DFT results

crystal & space group & case & theory & volume per atom [Å³ per atom] \\
\hline
Cu$_{4}$Si & I4/m, no. 87 & +0.75% axial strain in the [001] direction & r²SCAN & 11.6 \\
SrCaAg$_{2}$Au$_{2}$Si$_{4}$ & C222, no. 21 & - & HSE06 & 19.5 \\